Relaxed structures from a DFT study of these cases:
- a 2-atom Nb cluster on bare β-Si3N4(0001)
- a single Nb adatom on bare β-Si3N4(0001)
- a 3-atom Nb cluster on bare β-Si3N4(0001)
- a 4-atom Nb cluster on bare β-Si3N4(0001)
- a 5-atom Nb cluster on bare β-Si3N4(0001)
- a 6-atom Nb cluster on bare β-Si3N4(0001)

They can include metastable forms and reference structures, such as a clean host or a free molecule. Learned potentials proposed many of the starting structures, and made any amorphous part.

A slab (H18N60Nb2Si45, net moment 2 μB), relaxed in r2SCAN+rVV10 with the first 60 atoms held:
125
Lattice="13.1581 0 0 -6.5791 11.3953 0 0 0 25.8" pbc="T T F"
H 10.907 0.976 2
H 6.859 1.36 2
H 1.971 1.461 2
H 4.328 4.775 2
H 0.28 5.159 2
H 8.55 5.26 2
H -2.251 8.573 2
H 6.859 8.957 2
H 1.971 9.058 2
H 4.547 1.866 2.36
H -0.658 2.726 2.36
H 9.269 3.005 2.36
H -2.032 5.664 2.36
H 5.922 6.525 2.36
H 2.69 6.803 2.36
H 4.547 9.463 2.36
H -0.657 10.323 2.36
H -3.889 10.601 2.36
N 8.772 0 3.197
Si 10.487 0.212 3.197
Si 7.731 1.379 3.197
Si 1.52 2.207 3.197
N -0.204 2.392 3.197
N 4.609 2.426 3.197
N 8.752 2.779 3.197
N 2.193 3.798 3.197
Si 3.908 4.011 3.197
Si 1.152 5.177 3.197
Si 8.099 6.006 3.197
N -1.97 6.225 3.197
N 6.376 6.19 3.197
N 2.173 6.577 3.197
N -4.386 7.597 3.197
Si -2.672 7.809 3.197
Si 7.731 8.975 3.197
Si 1.52 9.804 3.197
N -0.204 9.989 3.197
N 4.609 10.023 3.197
N -4.406 10.375 3.197
N 4.386 0 4.649
N 10.985 1.02 4.649
N 1.97 1.372 4.649
N 6.782 1.406 4.649
Si 5.059 1.591 4.649
Si -1.152 2.42 4.649
Si 9.251 3.586 4.649
N -2.193 3.798 4.649
N 4.406 4.818 4.649
N 0.203 5.205 4.649
N 8.549 5.171 4.649
Si -1.52 5.39 4.649
Si 5.427 6.218 4.649
Si 2.672 7.384 4.649
N 4.386 7.597 4.649
N -2.173 8.617 4.649
N 1.97 8.969 4.649
N 6.782 9.003 4.649
Si 5.059 9.188 4.649
Si -1.152 10.017 4.649
Si -3.908 11.183 4.649
N 8.773 0.006 6.128
Si 10.506 0.199 6.105
Si 7.738 1.4 6.077
Si 1.502 2.211 6.109
N -0.214 2.408 6.078
N 4.656 2.398 6.131
N 8.724 2.817 6.106
N 2.214 3.796 6.125
Si 3.94 3.979 6.083
Si 1.18 5.195 6.062
Si 8.057 6.006 6.068
N 6.333 6.144 6.12
N -1.905 6.242 6.105
N 2.164 6.619 6.112
N -4.372 7.58 6.101
Si -2.657 7.793 6.072
Si 7.753 8.974 6.078
Si 1.499 9.808 6.076
N -0.233 9.957 6.12
N 4.646 10.014 6.116
N -4.422 10.404 6.12
N 10.957 1.074 7.518
Si -1.225 2.504 7.491
N 10.919 3.864 7.506
N 0.24 5.115 7.515
N 8.568 5.219 7.536
N 6.807 8.796 7.485
N 2.071 9.048 7.545
N 6.829 1.328 7.573
N 1.925 1.414 7.599
Si 9.23 3.615 7.608
N 4.328 4.817 7.566
Si -1.475 5.404 7.609
Si 2.653 7.397 7.645
N -2.268 8.634 7.567
Si 5.115 9.144 7.571
Si -3.959 11.206 7.629
Si 5.081 1.564 7.669
Si 5.404 6.199 7.655
N 4.371 7.597 7.65
Si -1.162 10.003 7.652
N -2.23 11.375 7.657
Si 8.024 1.425 8.79
Si 3.834 3.752 8.804
Si 1.379 5.209 8.77
Si 7.921 6.113 8.805
Si -2.701 7.524 8.77
Si 1.406 10.012 8.769
N -0.279 2.684 8.896
N 8.819 2.806 9.034
N -1.875 6.18 9.044
N 2.149 6.593 9.029
Si 7.699 8.863 8.99
N -0.18 10.01 9.019
N 4.952 10.185 8.952
N -4.745 10.442 8.965
Si 10.703 0.31 9.085
Si 1.344 2.164 9.069
N 4.631 2.386 9.059
N 6.341 6.182 9.06
N 8.813 7.523 9.249
N 8.891 0.001 9.257
N 2.178 3.766 9.282
Nb 6.599 10.82 9.93
Nb -0.816 1.796 10.586

A slab (H18N60Nb2Si45, net moment 2 μB), relaxed in r2SCAN+rVV10 with the first 60 atoms held:
125
Lattice="13.1581 0 0 -6.5791 11.3953 0 0 0 25.8" pbc="T T F"
H 10.907 0.976 2
H 6.859 1.36 2
H 1.971 1.461 2
H 4.328 4.775 2
H 0.28 5.159 2
H 8.55 5.26 2
H -2.251 8.573 2
H 6.859 8.957 2
H 1.971 9.058 2
H 4.547 1.866 2.36
H -0.658 2.726 2.36
H 9.269 3.005 2.36
H -2.032 5.664 2.36
H 5.922 6.525 2.36
H 2.69 6.803 2.36
H 4.547 9.463 2.36
H -0.657 10.323 2.36
H -3.889 10.601 2.36
N 8.772 0 3.197
Si 10.487 0.212 3.197
Si 7.731 1.379 3.197
Si 1.52 2.207 3.197
N -0.204 2.392 3.197
N 4.609 2.426 3.197
N 8.752 2.779 3.197
N 2.193 3.798 3.197
Si 3.908 4.011 3.197
Si 1.152 5.177 3.197
Si 8.099 6.006 3.197
N -1.97 6.225 3.197
N 6.376 6.19 3.197
N 2.173 6.577 3.197
N -4.386 7.597 3.197
Si -2.672 7.809 3.197
Si 7.731 8.975 3.197
Si 1.52 9.804 3.197
N -0.204 9.989 3.197
N 4.609 10.023 3.197
N -4.406 10.375 3.197
N 4.386 0 4.649
N 10.985 1.02 4.649
N 1.97 1.372 4.649
N 6.782 1.406 4.649
Si 5.059 1.591 4.649
Si -1.152 2.42 4.649
Si 9.251 3.586 4.649
N -2.193 3.798 4.649
N 4.406 4.818 4.649
N 0.203 5.205 4.649
N 8.549 5.171 4.649
Si -1.52 5.39 4.649
Si 5.427 6.218 4.649
Si 2.672 7.384 4.649
N 4.386 7.597 4.649
N -2.173 8.617 4.649
N 1.97 8.969 4.649
N 6.782 9.003 4.649
Si 5.059 9.188 4.649
Si -1.152 10.017 4.649
Si -3.908 11.183 4.649
N 8.768 0.004 6.124
Si 10.499 0.192 6.102
Si 7.755 1.41 6.069
Si 1.505 2.207 6.099
N -0.223 2.376 6.1
N 4.656 2.426 6.107
N 8.744 2.829 6.12
N 2.202 3.801 6.124
Si 3.925 3.99 6.077
Si 1.166 5.193 6.073
Si 8.055 5.997 6.08
N -1.929 6.221 6.112
N 6.332 6.161 6.126
N 2.151 6.619 6.115
N 8.747 7.588 6.134
Si -2.68 7.782 6.063
Si 7.728 9.001 6.117
Si 1.504 9.804 6.076
N -0.219 9.931 6.106
N 4.632 10.01 6.105
N -4.393 10.384 6.087
N 10.895 1.048 7.549
N 2.061 1.394 7.51
N 6.811 1.357 7.53
N 0.228 5.073 7.544
N -2.292 8.643 7.521
Si -3.806 11.219 7.498
N -2.121 11.392 7.535
Si 5.093 1.589 7.613
Si -1.197 2.431 7.559
Si 9.245 3.614 7.649
N -2.192 3.82 7.632
N 4.33 4.81 7.568
N 8.585 5.235 7.562
Si -1.491 5.402 7.64
Si 2.651 7.392 7.646
N 4.371 7.603 7.62
N 2.025 9.037 7.566
N 6.808 9.049 7.61
Si 5.046 9.188 7.615
Si -1.159 9.967 7.614
Si 5.395 6.206 7.655
Si 7.896 1.476 8.808
Si 3.839 3.743 8.801
Si 1.398 5.169 8.77
Si 7.918 6.195 8.799
Si -2.742 7.586 8.767
Si 1.284 9.956 8.783
N -0.161 2.12 8.885
N 4.661 10.165 8.945
N -4.258 10.38 8.912
N 4.633 2.364 9.04
N 8.771 2.796 9.046
N -1.924 6.234 9.03
N 6.336 6.214 9.047
N 2.172 6.552 9.02
N -0.294 9.894 9.047
Si 10.369 0.259 9.097
Si 1.547 2.007 9.088
Si 7.757 9.106 9.101
N 8.644 0.002 9.29
N 2.178 3.714 9.275
N -4.388 7.619 9.273
Nb 12.72 0.191 9.408
Nb -4.817 11.148 10.658

A slab (H18N60Nb2Si45), relaxed in r2SCAN+rVV10 with the first 60 atoms held:
125
Lattice="13.1581 0 0 -6.5791 11.3953 0 0 0 25.8" pbc="T T F"
H 10.907 0.976 2
H 6.859 1.36 2
H 1.971 1.461 2
H 4.328 4.775 2
H 0.28 5.159 2
H 8.55 5.26 2
H -2.251 8.573 2
H 6.859 8.957 2
H 1.971 9.058 2
H 4.547 1.866 2.36
H -0.658 2.726 2.36
H 9.269 3.005 2.36
H -2.032 5.664 2.36
H 5.922 6.525 2.36
H 2.69 6.803 2.36
H 4.547 9.463 2.36
H -0.657 10.323 2.36
H -3.889 10.601 2.36
N 8.772 0 3.197
Si 10.487 0.212 3.197
Si 7.731 1.379 3.197
Si 1.52 2.207 3.197
N -0.204 2.392 3.197
N 4.609 2.426 3.197
N 8.752 2.779 3.197
N 2.193 3.798 3.197
Si 3.908 4.011 3.197
Si 1.152 5.177 3.197
Si 8.099 6.006 3.197
N -1.97 6.225 3.197
N 6.376 6.19 3.197
N 2.173 6.577 3.197
N -4.386 7.597 3.197
Si -2.672 7.809 3.197
Si 7.731 8.975 3.197
Si 1.52 9.804 3.197
N -0.204 9.989 3.197
N 4.609 10.023 3.197
N -4.406 10.375 3.197
N 4.386 0 4.649
N 10.985 1.02 4.649
N 1.97 1.372 4.649
N 6.782 1.406 4.649
Si 5.059 1.591 4.649
Si -1.152 2.42 4.649
Si 9.251 3.586 4.649
N -2.193 3.798 4.649
N 4.406 4.818 4.649
N 0.203 5.205 4.649
N 8.549 5.171 4.649
Si -1.52 5.39 4.649
Si 5.427 6.218 4.649
Si 2.672 7.384 4.649
N 4.386 7.597 4.649
N -2.173 8.617 4.649
N 1.97 8.969 4.649
N 6.782 9.003 4.649
Si 5.059 9.188 4.649
Si -1.152 10.017 4.649
Si -3.908 11.183 4.649
Si 10.483 0.197 6.073
Si 7.731 1.382 6.114
Si 1.506 2.212 6.073
N -0.219 2.345 6.107
N 4.61 2.407 6.095
N 8.753 2.794 6.105
N 2.19 3.815 6.129
Si 3.911 3.993 6.092
Si 1.168 5.216 6.077
Si 8.088 6.019 6.092
N -1.923 6.206 6.119
N 6.36 6.196 6.102
N 2.172 6.625 6.12
N -4.366 7.597 6.122
Si -2.643 7.781 6.079
Si 7.744 8.983 6.071
Si 1.479 9.793 6.081
N -0.242 9.959 6.119
N 4.658 10.035 6.107
N -4.443 10.413 6.105
N 2.176 11.382 6.131
N 10.858 1.071 7.536
N 2.056 1.443 7.54
N 4.448 4.813 7.535
N 8.538 5.151 7.515
N 6.806 8.87 7.538
Si 4.998 1.515 7.588
N 6.766 1.462 7.563
Si -1.136 2.376 7.633
Si 9.348 3.596 7.57
N -2.133 3.787 7.604
N 0.251 5.145 7.556
Si -1.473 5.387 7.645
Si 5.409 6.302 7.606
Si 2.665 7.425 7.648
N 4.378 7.649 7.613
N -2.245 8.604 7.561
N 2.002 9.037 7.562
Si 5.092 9.225 7.636
Si -1.179 9.982 7.647
Si -3.953 11.18 7.634
N -2.234 11.348 7.598
Nb 6.595 3.802 7.998
Si 1.357 2.369 8.777
Si 1.399 5.237 8.803
Si -2.744 7.557 8.806
Si -5.192 9.001 8.773
Si 1.348 10.006 8.802
Si 3.829 11.389 8.772
N 4.761 2.535 8.897
N 8.539 2.91 8.906
N 6.4 5.93 8.922
N -0.223 2.323 9.033
N -1.96 6.177 9.037
N 2.233 6.584 9.035
N -0.238 10.021 9.032
N 4.682 10.056 9.026
N -4.457 10.403 9.025
Si 3.982 3.991 9.082
Si 7.623 1.465 9.237
Si 8.099 5.86 9.164
N 8.773 0.029 9.258
N 2.2 3.784 9.259
N 8.762 7.567 9.261
Nb 7.065 3.796 10.22

A slab (H18N60Nb2Si45, net moment 2 μB), relaxed in PBEsol with the first 60 atoms held:
125
Lattice="13.1581 0 0 -6.5791 11.3953 0 0 0 25.8" pbc="T T F"
H 10.907 0.976 2
H 6.859 1.36 2
H 1.971 1.461 2
H 4.328 4.775 2
H 0.28 5.159 2
H 8.55 5.26 2
H -2.251 8.573 2
H 6.859 8.957 2
H 1.971 9.058 2
H 4.547 1.866 2.36
H -0.658 2.726 2.36
H 9.269 3.005 2.36
H -2.032 5.664 2.36
H 5.922 6.525 2.36
H 2.69 6.803 2.36
H 4.547 9.463 2.36
H -0.657 10.323 2.36
H -3.889 10.601 2.36
N 8.772 0 3.197
Si 10.487 0.212 3.197
Si 7.731 1.379 3.197
Si 1.52 2.207 3.197
N -0.204 2.392 3.197
N 4.609 2.426 3.197
N 8.752 2.779 3.197
N 2.193 3.798 3.197
Si 3.908 4.011 3.197
Si 1.152 5.177 3.197
Si 8.099 6.006 3.197
N -1.97 6.225 3.197
N 6.376 6.19 3.197
N 2.173 6.577 3.197
N -4.386 7.597 3.197
Si -2.672 7.809 3.197
Si 7.731 8.975 3.197
Si 1.52 9.804 3.197
N -0.204 9.989 3.197
N 4.609 10.023 3.197
N -4.406 10.375 3.197
N 4.386 0 4.649
N 10.985 1.02 4.649
N 1.97 1.372 4.649
N 6.782 1.406 4.649
Si 5.059 1.591 4.649
Si -1.152 2.42 4.649
Si 9.251 3.586 4.649
N -2.193 3.798 4.649
N 4.406 4.818 4.649
N 0.203 5.205 4.649
N 8.549 5.171 4.649
Si -1.52 5.39 4.649
Si 5.427 6.218 4.649
Si 2.672 7.384 4.649
N 4.386 7.597 4.649
N -2.173 8.617 4.649
N 1.97 8.969 4.649
N 6.782 9.003 4.649
Si 5.059 9.188 4.649
Si -1.152 10.017 4.649
Si -3.908 11.183 4.649
N 8.768 0.004 6.138
Si 10.5 0.198 6.109
Si 7.752 1.408 6.077
Si 1.511 2.204 6.107
N -0.219 2.376 6.104
N 4.657 2.428 6.113
N 8.743 2.829 6.126
N 2.203 3.802 6.14
Si 3.927 3.996 6.087
Si 1.161 5.191 6.082
Si 8.057 5.99 6.09
N -1.929 6.223 6.117
N 6.331 6.16 6.133
N 2.15 6.617 6.12
Si -2.684 7.787 6.07
Si 7.721 8.998 6.126
Si 1.51 9.8 6.085
N -0.216 9.928 6.111
N 4.63 10.012 6.111
N -4.394 10.379 6.091
N 8.744 7.585 6.15
N 2.07 1.39 7.519
N 6.805 1.356 7.541
N -2.299 8.656 7.527
Si -3.802 11.209 7.506
N -2.115 11.391 7.543
N 10.894 1.058 7.556
Si 5.083 1.596 7.624
Si -1.187 2.437 7.569
N -2.19 3.823 7.646
N 4.332 4.816 7.581
N 0.219 5.066 7.553
N 8.589 5.226 7.576
N 4.371 7.605 7.633
N 2.035 9.031 7.575
N 6.802 9.057 7.623
Si 5.034 9.198 7.631
Si -1.148 9.968 7.623
Si 9.249 3.6 7.661
Si -1.5 5.411 7.651
Si 5.402 6.212 7.668
Si 2.652 7.38 7.657
Si 7.896 1.465 8.822
Si 3.829 3.741 8.813
Si 1.4 5.156 8.778
Si 7.924 6.205 8.81
Si -2.747 7.594 8.777
Si 1.288 9.955 8.793
N -0.154 2.111 8.9
N -4.257 10.387 8.939
N 2.181 6.542 9.044
N 4.661 10.178 8.97
Si 10.37 0.292 9.118
Si 1.562 1.981 9.11
N 4.626 2.356 9.067
N 8.797 2.778 9.072
N -1.93 6.235 9.055
N 6.335 6.232 9.074
Si 7.741 9.109 9.122
N -0.297 9.887 9.073
N 2.171 3.701 9.31
N -4.39 7.63 9.306
N 2.066 11.391 9.329
Nb 12.724 0.188 9.407
Nb -4.857 11.134 10.667

A slab (H18N60Nb2Si45, net moment 2 μB), relaxed in rev-vdW-DF2 with the first 60 atoms held:
125
Lattice="13.1581 0 0 -6.5791 11.3953 0 0 0 25.8" pbc="T T F"
H 10.907 0.976 2
H 6.859 1.36 2
H 1.971 1.461 2
H 4.328 4.775 2
H 0.28 5.159 2
H 8.55 5.26 2
H -2.251 8.573 2
H 6.859 8.957 2
H 1.971 9.058 2
H 4.547 1.866 2.36
H -0.658 2.726 2.36
H 9.269 3.005 2.36
H -2.032 5.664 2.36
H 5.922 6.525 2.36
H 2.69 6.803 2.36
H 4.547 9.463 2.36
H -0.657 10.323 2.36
H -3.889 10.601 2.36
N 8.772 0 3.197
Si 10.487 0.212 3.197
Si 7.731 1.379 3.197
Si 1.52 2.207 3.197
N -0.204 2.392 3.197
N 4.609 2.426 3.197
N 8.752 2.779 3.197
N 2.193 3.798 3.197
Si 3.908 4.011 3.197
Si 1.152 5.177 3.197
Si 8.099 6.006 3.197
N -1.97 6.225 3.197
N 6.376 6.19 3.197
N 2.173 6.577 3.197
N -4.386 7.597 3.197
Si -2.672 7.809 3.197
Si 7.731 8.975 3.197
Si 1.52 9.804 3.197
N -0.204 9.989 3.197
N 4.609 10.023 3.197
N -4.406 10.375 3.197
N 4.386 0 4.649
N 10.985 1.02 4.649
N 1.97 1.372 4.649
N 6.782 1.406 4.649
Si 5.059 1.591 4.649
Si -1.152 2.42 4.649
Si 9.251 3.586 4.649
N -2.193 3.798 4.649
N 4.406 4.818 4.649
N 0.203 5.205 4.649
N 8.549 5.171 4.649
Si -1.52 5.39 4.649
Si 5.427 6.218 4.649
Si 2.672 7.384 4.649
N 4.386 7.597 4.649
N -2.173 8.617 4.649
N 1.97 8.969 4.649
N 6.782 9.003 4.649
Si 5.059 9.188 4.649
Si -1.152 10.017 4.649
Si -3.908 11.183 4.649
N 8.768 0.004 6.137
Si 10.502 0.197 6.115
Si 7.751 1.409 6.083
Si 1.509 2.202 6.112
N -0.222 2.373 6.111
N 4.657 2.426 6.119
N 8.744 2.83 6.131
N 2.203 3.801 6.138
Si 3.927 3.995 6.091
Si 1.163 5.192 6.087
Si 8.057 5.991 6.095
N -1.927 6.221 6.125
N 6.331 6.161 6.138
N 2.15 6.62 6.127
N 8.745 7.586 6.149
Si -2.681 7.786 6.077
Si 7.721 8.999 6.131
Si 1.508 9.801 6.09
N -0.219 9.928 6.118
N 4.634 10.011 6.118
N -4.395 10.384 6.098
N 2.066 1.395 7.535
N -2.297 8.646 7.542
Si -3.809 11.211 7.519
N 10.893 1.051 7.573
N 6.809 1.36 7.552
Si 5.088 1.595 7.633
Si -1.187 2.43 7.582
N 4.334 4.813 7.591
N 0.228 5.07 7.566
N 8.586 5.229 7.586
N 4.371 7.604 7.64
N 2.027 9.037 7.588
N 6.806 9.055 7.637
Si 5.039 9.198 7.642
Si -1.153 9.964 7.635
N -2.12 11.391 7.554
Si 9.246 3.604 7.67
N -2.189 3.82 7.653
Si -1.492 5.407 7.661
Si 5.402 6.209 7.677
Si 2.648 7.389 7.668
Si 3.848 3.756 8.846
Si 1.388 5.173 8.814
Si 7.927 6.184 8.844
Si -2.73 7.595 8.812
Si 1.284 9.942 8.828
Si 7.879 1.474 8.855
N -0.154 2.115 8.92
N 4.659 10.167 8.99
N -4.261 10.384 8.954
Si 10.369 0.282 9.144
Si 1.565 1.998 9.131
N 4.63 2.356 9.082
N 8.789 2.787 9.087
N -1.92 6.226 9.074
N 6.333 6.228 9.088
N 2.181 6.557 9.064
Si 7.742 9.099 9.146
N -0.306 9.888 9.091
N 2.179 3.716 9.325
N -4.384 7.619 9.321
N 2.059 11.393 9.34
Nb 12.731 0.184 9.446
Nb -4.819 11.146 10.702

A slab (H18N60Nb2Si45), relaxed in PBEsol with the first 60 atoms held:
125
Lattice="13.1581 0 0 -6.5791 11.3953 0 0 0 25.8" pbc="T T F"
H 10.907 0.976 2
H 6.859 1.36 2
H 1.971 1.461 2
H 4.328 4.775 2
H 0.28 5.159 2
H 8.55 5.26 2
H -2.251 8.573 2
H 6.859 8.957 2
H 1.971 9.058 2
H 4.547 1.866 2.36
H -0.658 2.726 2.36
H 9.269 3.005 2.36
H -2.032 5.664 2.36
H 5.922 6.525 2.36
H 2.69 6.803 2.36
H 4.547 9.463 2.36
H -0.657 10.323 2.36
H -3.889 10.601 2.36
N 8.772 0 3.197
Si 10.487 0.212 3.197
Si 7.731 1.379 3.197
Si 1.52 2.207 3.197
N -0.204 2.392 3.197
N 4.609 2.426 3.197
N 8.752 2.779 3.197
N 2.193 3.798 3.197
Si 3.908 4.011 3.197
Si 1.152 5.177 3.197
Si 8.099 6.006 3.197
N -1.97 6.225 3.197
N 6.376 6.19 3.197
N 2.173 6.577 3.197
N -4.386 7.597 3.197
Si -2.672 7.809 3.197
Si 7.731 8.975 3.197
Si 1.52 9.804 3.197
N -0.204 9.989 3.197
N 4.609 10.023 3.197
N -4.406 10.375 3.197
N 4.386 0 4.649
N 10.985 1.02 4.649
N 1.97 1.372 4.649
N 6.782 1.406 4.649
Si 5.059 1.591 4.649
Si -1.152 2.42 4.649
Si 9.251 3.586 4.649
N -2.193 3.798 4.649
N 4.406 4.818 4.649
N 0.203 5.205 4.649
N 8.549 5.171 4.649
Si -1.52 5.39 4.649
Si 5.427 6.218 4.649
Si 2.672 7.384 4.649
N 4.386 7.597 4.649
N -2.173 8.617 4.649
N 1.97 8.969 4.649
N 6.782 9.003 4.649
Si 5.059 9.188 4.649
Si -1.152 10.017 4.649
Si -3.908 11.183 4.649
Si 10.491 0.209 6.088
Si 7.726 1.379 6.124
Si 1.509 2.214 6.08
N -0.221 2.35 6.115
N 4.592 2.416 6.078
N 8.737 2.808 6.129
N 2.177 3.822 6.147
Si 3.898 4.007 6.103
Si 1.155 5.223 6.096
Si 8.101 6.02 6.094
N -1.919 6.198 6.134
N 6.363 6.167 6.116
N 2.166 6.632 6.131
N -4.362 7.6 6.13
Si -2.635 7.779 6.088
Si 7.742 8.985 6.078
Si 1.49 9.795 6.088
N -0.234 9.958 6.119
N 4.665 10.043 6.113
N -4.45 10.415 6.108
N 2.184 11.388 6.141
N 2.088 1.447 7.537
Si 4.988 1.502 7.55
N 4.445 4.825 7.538
N 8.542 5.154 7.52
N 6.799 8.859 7.544
N 10.861 1.093 7.559
N 6.752 1.479 7.554
Si 9.326 3.578 7.623
N 0.255 5.147 7.594
Si 5.403 6.31 7.619
N 4.377 7.662 7.62
N -2.232 8.604 7.569
N 2.013 9.049 7.575
Si 5.086 9.24 7.648
Si -3.948 11.177 7.636
N -2.232 11.329 7.575
Si -1.108 2.386 7.658
N -2.146 3.779 7.661
Si -1.478 5.386 7.678
Si 2.661 7.428 7.664
Si -1.16 9.983 7.65
Nb 6.602 3.816 7.876
Si 1.434 2.404 8.787
Si 1.458 5.221 8.822
Si -2.747 7.573 8.822
Si -5.194 9.023 8.779
Si 1.358 10.034 8.815
Si 3.817 11.39 8.786
N 4.789 2.502 8.856
N 8.373 2.96 8.942
N 6.408 5.92 8.935
N -0.159 2.373 9.045
N -2.01 6.162 9.074
N 2.247 6.604 9.069
N -0.238 10.04 9.053
N 4.698 10.066 9.054
N -4.45 10.424 9.05
Si 4.135 4 9.153
Si 8.129 5.894 9.152
N 8.771 0.056 9.297
Si 7.513 1.463 9.331
N 2.303 3.798 9.312
N 8.756 7.591 9.287
Nb 6.873 4.018 10.156

A slab (H18N60Nb2Si45), relaxed in rev-vdW-DF2 with the first 60 atoms held:
125
Lattice="13.1581 0 0 -6.5791 11.3953 0 0 0 25.8" pbc="T T F"
H 10.907 0.976 2
H 6.859 1.36 2
H 1.971 1.461 2
H 4.328 4.775 2
H 0.28 5.159 2
H 8.55 5.26 2
H -2.251 8.573 2
H 6.859 8.957 2
H 1.971 9.058 2
H 4.547 1.866 2.36
H -0.658 2.726 2.36
H 9.269 3.005 2.36
H -2.032 5.664 2.36
H 5.922 6.525 2.36
H 2.69 6.803 2.36
H 4.547 9.463 2.36
H -0.657 10.323 2.36
H -3.889 10.601 2.36
N 8.772 0 3.197
Si 10.487 0.212 3.197
Si 7.731 1.379 3.197
Si 1.52 2.207 3.197
N -0.204 2.392 3.197
N 4.609 2.426 3.197
N 8.752 2.779 3.197
N 2.193 3.798 3.197
Si 3.908 4.011 3.197
Si 1.152 5.177 3.197
Si 8.099 6.006 3.197
N -1.97 6.225 3.197
N 6.376 6.19 3.197
N 2.173 6.577 3.197
N -4.386 7.597 3.197
Si -2.672 7.809 3.197
Si 7.731 8.975 3.197
Si 1.52 9.804 3.197
N -0.204 9.989 3.197
N 4.609 10.023 3.197
N -4.406 10.375 3.197
N 4.386 0 4.649
N 10.985 1.02 4.649
N 1.97 1.372 4.649
N 6.782 1.406 4.649
Si 5.059 1.591 4.649
Si -1.152 2.42 4.649
Si 9.251 3.586 4.649
N -2.193 3.798 4.649
N 4.406 4.818 4.649
N 0.203 5.205 4.649
N 8.549 5.171 4.649
Si -1.52 5.39 4.649
Si 5.427 6.218 4.649
Si 2.672 7.384 4.649
N 4.386 7.597 4.649
N -2.173 8.617 4.649
N 1.97 8.969 4.649
N 6.782 9.003 4.649
Si 5.059 9.188 4.649
Si -1.152 10.017 4.649
Si -3.908 11.183 4.649
Si 10.492 0.207 6.093
Si 7.725 1.377 6.13
Si 1.508 2.214 6.086
N -0.224 2.349 6.121
N 4.596 2.415 6.084
N 8.732 2.813 6.138
N 2.179 3.822 6.143
Si 3.899 4.009 6.112
Si 1.155 5.223 6.101
Si 8.105 6.019 6.101
N -1.919 6.196 6.14
N 6.362 6.157 6.126
N 2.168 6.633 6.135
N -4.363 7.6 6.13
Si -2.634 7.779 6.094
Si 7.743 8.987 6.083
Si 1.489 9.795 6.094
N -0.236 9.959 6.125
N 4.668 10.041 6.119
N -4.449 10.418 6.115
N 2.184 11.387 6.14
N 2.079 1.454 7.55
N 8.55 5.161 7.535
N 10.859 1.083 7.571
Si 4.989 1.503 7.561
N 6.754 1.472 7.566
Si 9.331 3.58 7.636
N 4.441 4.824 7.556
N 0.26 5.149 7.603
Si 5.395 6.31 7.63
N 4.376 7.665 7.627
N -2.232 8.601 7.577
N 6.808 8.865 7.557
N 2.009 9.051 7.583
Si -3.953 11.186 7.648
N -2.234 11.331 7.586
Si -1.112 2.377 7.669
N -2.142 3.778 7.67
Si -1.472 5.387 7.688
Si 2.656 7.432 7.673
Si 5.094 9.241 7.658
Si -1.163 9.981 7.66
Nb 6.603 3.816 7.88
Si 1.425 2.389 8.822
Si -5.205 9.036 8.814
Si 1.357 10.01 8.85
Si 3.831 11.394 8.821
N 4.78 2.507 8.864
Si 1.439 5.229 8.857
N 6.412 5.937 8.945
Si -2.726 7.587 8.856
N 8.384 2.954 8.96
N -0.172 2.356 9.066
N -1.997 6.167 9.089
N 2.24 6.612 9.084
N -0.243 10.026 9.069
N 4.709 10.062 9.071
N -4.451 10.437 9.069
Si 4.13 4.004 9.2
Si 8.132 5.907 9.178
N 8.776 0.04 9.312
N 2.284 3.798 9.33
N 8.766 7.604 9.299
Si 7.523 1.457 9.362
Nb 6.863 4.029 10.183
